{"compound": "anti-CdI2-type Ti2O", "space_group": "P-3m1", "system": "(10-10) surface, 10.3 Å film", "method": "MACE-MPA-0 (machine-learned potential)", "surface formation energy [J/m2]": 2.07}
{"compound": "NbFeZn2(110) surface", "space_group": "P4/mmm", "system": "5.8 Å film", "method": "MACE-MPA-0 (machine-learned potential)", "surface formation energy [J/m2]": 1.54}
{"compound": "rhombohedral In2O3(0001) surface", "system": "4.8 Å film", "method": "GGA-PBE", "remark": "doubtful: it includes the strain energy of another functional's geometry", "surface formation energy [J/m2]": 1.13}
{"compound": "ZrAlC2(110) surface", "space_group": "P4/mmm", "system": "9.1 Å film", "method": "GGA-PBEsol", "surface formation energy [J/m2]": 1.26}
{"compound": "rocksalt ZnO(110) surface", "space_group": "Fm-3m", "system": "9.2 Å film", "method": "BLYP+D3", "surface formation energy [J/m2]": 2.05}
{"compound": "WP2", "space_group": "Cmc21", "system": "(010) surface, 5.5 Å film", "method": "DFT-LDA", "surface formation energy [J/m2]": 1.76}
{"compound": "Ta3Ge2Si4(001) surface", "space_group": "C2", "system": "20.0 Å film", "method": "MACE-MPA-0 (machine-learned potential)", "surface formation energy [J/m2]": 1.61}
{"compound": "MgZnSe2", "space_group": "P3m1", "system": "(11-20) surface, 8.2 Å film", "method": "GGA-PBE", "remark": "doubtful: it includes the strain energy of another functional's geometry", "surface formation energy [J/m2]": 0.32}
{"compound": "BiVN2F2(010) surface", "space_group": "Cmmm", "system": "3.8 Å film", "method": "GGA-PBE", "surface formation energy [J/m2]": 0.24}
{"compound": "AgCrS2", "space_group": "R3m", "system": "(11-20) surface, 7.1 Å film", "method": "DFT-LDA", "remark": "doubtful: it includes the strain energy of another functional's geometry", "surface formation energy [J/m2]": 0.86}
{"compound": "GaAl2NP2(100) surface", "space_group": "I-4m2", "system": "7.3 Å film", "method": "MACE-MPA-0 (machine-learned potential)", "surface formation energy [J/m2]": 0.81}
{"compound": "monoclinic InGaO3", "space_group": "C2/m", "system": "(100) surface, 12.7 Å film", "method": "GGA-PBEsol", "surface formation energy [J/m2]": 0.50}
{"compound": "NbW(010) surface", "space_group": "Cmmm", "system": "13.5 Å film", "method": "PET-MAD-S 1.6 (machine-learned potential)", "surface formation energy [J/m2]": 2.79}
{"compound": "ordered Zr0.5Ti0.5N(11-20) surface", "space_group": "P-6m2", "system": "4.6 Å film", "method": "SevenNet-0 (machine-learned potential)", "surface formation energy [J/m2]": 2.08}
{"compound": "TaPbS2", "space_group": "P63/mmc", "system": "(11-20) surface, 4.9 Å film", "method": "GGA-PBE", "remark": "doubtful: it includes the strain energy of another functional's geometry", "surface formation energy [J/m2]": 1.01}
{"compound": "Ag", "space_group": "Fm-3m", "system": "(001) surface, 10.1 Å film", "experiment": "Ag (Fm-3m): mean surface energy = 1.14 J/m²", "method": "GGA-PBEsol", "surface formation energy [J/m2]": 1.10}